| compound | case | functional | remark | result |
|---|---|---|---|---|
| SnF4(001) slab | ligand transfer F* + AlCl(CH3)2 → Cl* + AlF(CH3)2, which hands Cl to a top Sn atom (originally bonded to 6 F), in-plane supercell area: 1.65 nm2 | transition-state theory on RPBE//r2SCAN+rVV10 | r2SCAN+rVV10 missed its lab check on barriers; a higher saddle may lie on the way | log10 of the rate coefficient in s⁻¹ for crossing the activation barrier from the adsorbed state, 150 °C 5.3; log10 of the rate coefficient in s⁻¹ for crossing the activation barrier from the adsorbed state, 250 °C 6.7; log10 of the rate coefficient in s⁻¹ for crossing the activation barrier from the adsorbed state, 350 °C 7.6 |
| hydroxylated rutile-phase SnO2(110) bearing 4.7 terminal and 4.7 bridging OH groups per nm² | reaction OH* + H2S → SH* + H2O (surface group's replacement), 1.29 nm² simulation cell | transition-state theory on r2SCAN+rVV10 | not checked against measurements; sensitive to the slab's thickness | lg(k/s⁻¹), adsorbed state → TS, at 300 °C 1.4; lg(k/s⁻¹), adsorbed state → TS, at 400 °C 2.9 |
| single-silanol-terminated (101) surface of α-cristobalite SiO2 with a hydroxyl density of 4.9 nm⁻² | etch step (*O)2GeF2 + HF(g) + H2O(g) → (*O)GeF3 + *OH + H2O(g) (HF breaking the Ge-O back bond, with H2O as the proton's relay; once the site has reacted with 1 HF; Ge in place of the reacting Si atom), lateral cell size: 1.63 nm² | transition-state theory on HSE06-D3(BJ)//r2SCAN+rVV10 | r2SCAN+rVV10 missed its lab check on barriers; the products lie above the transition state; the saddle may be that of another motion | log₁₀[k(25 °C)/s⁻¹] for reaction from the adsorbed complex -4.3; log₁₀[k(250 °C)/s⁻¹] for reaction from the adsorbed complex 3.0; log₁₀[k(600 °C)/s⁻¹] for reaction from the adsorbed complex 7.0 |
| bare Si0.5Ge0.5(100), with buckled dimers (p(2×2)) | etch step CH3Cl(g) → CH3 (on 1 Ge) + Cl (on 1 Si) (CH3Cl breaking its C-Cl bond), 1.22 nm² cell | transition-state theory on r2SCAN+rVV10 | not checked against measurements; one random arrangement of the alloy | log₁₀[k(25 °C)/s⁻¹] for reaction from the adsorbed complex 9.6; log₁₀[k(250 °C)/s⁻¹] for reaction from the adsorbed complex 10.8; log₁₀[k(600 °C)/s⁻¹] for reaction from the adsorbed complex 11.6 |
| otherwise uncovered (110) surface of AlSb | reaction C(CH3)3* → H* + CH2C(CH3)2(g) (β-hydride elimination; the group's β H atom goes to a surface Sb atom that is bonded to its site) at two bonded surface atoms (Al-C(CH3)3 and bare Sb), 1.61 nm² simulation cell | transition-state theory on r2SCAN+rVV10 | not checked against measurements; a lower path may exist | decadic logarithm of the kinetic constant for passing over the barrier, k in s⁻¹, at 400 °C 0.9; decadic logarithm of the kinetic constant for passing over the barrier, k in s⁻¹, at 550 °C 3.1; decadic logarithm of the kinetic constant for passing over the barrier, k in s⁻¹, at 700 °C 4.7 |
| otherwise uncovered (110) surface of InAs | reaction H* + H* → H2(g) (recombinative desorption) at two top atoms that face each other across a trough (In-H and As-H), 1.57 nm² simulation cell | transition-state theory on HSE06-D3(BJ)//r2SCAN+rVV10 | r2SCAN+rVV10 missed its lab check on barriers | decadic logarithm of the kinetic constant for passing over the barrier, k in s⁻¹, at 400 °C 8.1; decadic logarithm of the kinetic constant for passing over the barrier, k in s⁻¹, at 550 °C 8.9; decadic logarithm of the kinetic constant for passing over the barrier, k in s⁻¹, at 700 °C 9.5 |
| bare Ge(100) showing the p(2×2) buckled-dimer structure | reaction AlMe2* → AlMe* + Me* (further dissociation; following AlMe3 → AlMe2* + Me*; the grafted Al is bonded to two Ge of the surface), 1.28 nm² simulation cell | transition-state theory on r2SCAN+rVV10 | not checked against measurements | decadic logarithm of the kinetic constant for passing over the barrier, k in s⁻¹, at 100 °C 1.8; decadic logarithm of the kinetic constant for passing over the barrier, k in s⁻¹, at 200 °C 4.0; decadic logarithm of the kinetic constant for passing over the barrier, k in s⁻¹, at 300 °C 5.4; decadic logarithm of the kinetic constant for passing over the barrier, k in s⁻¹, at 400 °C 6.4 |
| clean InP(110) | reaction Sb (adatom) + P (top layer) → Sb (top layer) + P (adatom) (an adatom's exchange into the top layer), 1.47 nm² cell | transition-state theory on r2SCAN+rVV10 | not checked against measurements | decadic logarithm of the kinetic constant for passing over the barrier, k in s⁻¹, at 400 °C 5.5; decadic logarithm of the kinetic constant for passing over the barrier, k in s⁻¹, at 550 °C 6.9; decadic logarithm of the kinetic constant for passing over the barrier, k in s⁻¹, at 700 °C 7.8 |
| hydroxylated α-Al2O3(0001) surface bearing 15.3 bridging OH per nm² | reaction O-SiH3* + H2O → O-SiH2(OH)* + H2 (co-reactant's ligand exchange; following O-H* + SiH3(NiPr2) → O-SiH3* + HNiPr2; the grafted Si is bonded to one O of the surface), computational cell spanning 1.37 nm^2 | transition-state theory on RPBE//r2SCAN+rVV10 | r2SCAN+rVV10 missed its lab check on barriers | log10(k_f/s⁻¹) at 300 °C starting from the adsorbed pre-reaction complex -2.9 |
| hydroxylated m-ZrO2(-111), OH_br density = 4.5 nm⁻² (br = bridging) | reaction O-Zr(C5H5)(NMe2)2* → O-ZrH(C5H5)(NMe2)* + MeN=CH2 (β-hydride elimination; following O-H* + ZrCp(NMe2)3 → O-Zr(C5H5)(NMe2)2* + HNMe2; the grafted Zr is bonded to two O of the surface), 1.33 nm² simulation cell | transition-state theory on ωB97M-V//r2SCAN+rVV10 | not checked against measurements; a lower path may exist; the saddle may be that of another motion | decadic logarithm of the kinetic constant for passing over the barrier, k in s⁻¹, at 100 °C -15.6; decadic logarithm of the kinetic constant for passing over the barrier, k in s⁻¹, at 200 °C -9.4; decadic logarithm of the kinetic constant for passing over the barrier, k in s⁻¹, at 300 °C -5.4; decadic logarithm of the kinetic constant for passing over the barrier, k in s⁻¹, at 400 °C -2.5 |
| Si(001)-(2×1):H surface, apart from the reacting sites | reaction SiCl4(g) → SiCl3* + Cl* (dissociative adsorption) at neighbouring atoms of two dimers in one row (bare Si and bare Si), 2.36 nm² simulation cell | transition-state theory on r2SCAN+rVV10 | this method missed its lab check on barriers | lg(k/s⁻¹), adsorbed state → TS, at 800 °C 10.4; lg(k/s⁻¹), adsorbed state → TS, at 1000 °C 10.7 |
| adsorbate-free MgO(100) | ligand transfer O* + MoF6 → O-MoF5* + F*, which hands F to a top Mg atom (originally bonded to 5 O), in-plane supercell area: 1.41 nm2 | transition-state theory on HSE06-D3(BJ)//r2SCAN+rVV10 | not checked against measurements; a higher saddle may lie on the way; a lower path may exist; the path was followed in a higher electronic state | log10 of the rate coefficient in s⁻¹ for crossing the activation barrier from the adsorbed state, 150 °C -4.9; log10 of the rate coefficient in s⁻¹ for crossing the activation barrier from the adsorbed state, 250 °C -1.2; log10 of the rate coefficient in s⁻¹ for crossing the activation barrier from the adsorbed state, 350 °C 1.3 |